Within r2SCAN, Cr2VMo2O12 [Pbcn, no. 60] is found to have a volumetric mass density of 3.44 g/cm³, a ΔE vs. competing phases of 37 meV/atom, a cohesive energy Ec of 5.56 eV atom⁻¹ and an electronic density of states at the Fermi level N(EF) of 0.17 per eV per atom.
Cu17AlP9 [I-4m2, no. 119] was studied in r2SCAN, where its volumetric mass density equals 6.19 g/cm³, its ΔE vs. competing phases equals 57 meV/atom, its cohesive energy Ec equals 3.82 eV atom⁻¹ and its electronic density of states at the Fermi level N(EF) equals 0.38 per eV per atom.
scandium(III) sulfide [R-3m, no. 166] was studied in r2SCAN+D4, where its volumetric mass density equals 2.89 g/cm³ and its ΔE vs. competing phases equals 76 meV/atom. In experiments on Sc2S3 (orthorhombic, Fddd), the density is 2.91 g/cm³ (298 K).
Within r2SCAN+rVV10, GdSb12As11Te36 [Cm, no. 8] is found to have a volumetric mass density of 6.17 g/cm³, a ΔE vs. competing phases of 27 meV/atom and a cohesive energy Ec of 2.81 eV atom⁻¹.
Within r2SCAN, HfNb3N6 [P21/m, no. 11] is found to have a volumetric mass density of 8.78 g/cm³, a cohesive energy Ec of 6.67 eV atom⁻¹ and an electronic density of states at the Fermi level N(EF) of 0.166 per eV per atom.
Within r2SCAN, NbMoO4 [P21, no. 4] is found to have a volumetric mass density of 6.14 g/cm³, a ΔE vs. competing phases of 32 meV/atom and a cohesive energy Ec of 6.35 eV atom⁻¹.
BaMg16Zn15Te32 [P-42m, no. 111] was studied in HSEsol, where its volumetric mass density equals 4.64 g/cm³ and its ΔE vs. competing phases equals 42 meV/atom.
Within PBEsol, TaVB2 [Cmcm, no. 63] is found to have a volumetric mass density of 10.53 g/cm³, a ΔE vs. competing phases of 7 meV/atom and an electronic density of states at the Fermi level N(EF) of 0.26 per eV per atom.
Within LDA, Cu24Al7Sb [Pm-3m, no. 221] is found to have a volumetric mass density of 8.07 g/cm³, a ΔE vs. competing phases of 34 meV/atom and an electronic density of states at the Fermi level N(EF) of 0.26 per eV per atom.
perovskite YTiO3 [Pnma] was studied in r2SCAN, where its volumetric mass density equals 5.33 g/cm³, its ΔE vs. competing phases equals 22 meV/atom and its cohesive energy Ec equals 7.00 eV atom⁻¹.
Within r2SCAN+rVV10, BaCuInS3 [Cmcm, no. 63] is found to have a volumetric mass density of 5.22 g/cm³, a ΔE vs. competing phases of 30 meV/atom and a cohesive energy Ec of 4.27 eV atom⁻¹.
K8Sr9Sn7HCl38F [P1, no. 1] was studied in r2SCAN+rVV10, where its volumetric mass density equals 3.25 g/cm³, its ΔE vs. competing phases equals 34 meV/atom and its cohesive energy Ec equals 3.80 eV atom⁻¹.